First-principles data

According to hybrid DFT (HSE06), tetragonal Ag₄RuO₅ [#127] has a largest site-resolved magnetic moment of 1.25 μB, a μ_0M_s of 0.02 T and a ferromagnetic stabilization energy relative to the lowest competing magnetic order of -285 meV per magnetic atom.
At the DFT (r2SCAN) level, tetragonal YCo₃Si [#129] shows a largest site-resolved magnetic moment of 2.21 μB, a μ_0M_s of 0.87 T, a magnitude of the spin polarisation P at the Fermi energy of 24 % and a ferromagnetic stabilization energy relative to the lowest competing magnetic order of 8 meV per magnetic atom.